DFT results

When In3GaAlP5 [Imm2] is calculated with PBEsol (remark: without LO-TO splitting), the highest zone-center phonon is 419 cm-1. When Y<sub>6</sub>AsPS<sub>4</sub> [C2/m, No. 12] is calculated with optB86b-vdW (remark: doubtful: it includes the strain energy of another functional's geometry), the energy of mixing from Y3AsS2 and Y3PS2 in the P-3m1 structure is 1.070 meV/atom. We ran PBEsol on MnMg<sub>3</sub>Se<sub>4</sub> [P-42m, No. 111] and found that its magnetic moment is 0.00 μB/atom. We ran r²SCAN on orthorhombic InGaAl3N5 [Imm2] and found that its volume is 11.5 Å³/atom.